compound & case & method & remark & total energy referenced to the bulk monoclinic (P21/c) crystal and isolated H$_{2}$O molecules at T = 0 K [meV per cation] \\
\hline
free-standing (101) slab of tetragonal (P42/nmc) HfO$_{2}$ with 6 cation layers & 2 adsorbed H$_{2}$O per face per 45 Å² surface unit cell, indices based on a 3.6 × 3.6 × 5.2 Å unit cell & one-shot HSE06 on r2SCAN+rVV10 orbitals and geometries & not checked against measurements; it may have no barrier to the lower form; only metastable & 206.6 \\